1. zinc blende Si0.5Ge0.5 (F-43m), phosphorus on the germanium site (PGe), ordered alloy phase, tetrahedral (Td) center, charge state +1: r²SCAN ⟨d(P–Si)⟩ (defect P, 4 neighbors, 64-site cell, 1 k-point) 2.363 Å, total spin moment m_spin 0 Bohr magnetons